DFT results

Q: What does r2SCAN give for monoclinic Cu3NiY4 (space group Pm)?
A: The closest Cu–Cu contact distance is 2.59 angstrom, the NN Ni–Cu separation is 2.62 angstrom, the NN Y–Cu separation is 2.80 angstrom and the NN Y–Ni separation is 2.81 angstrom.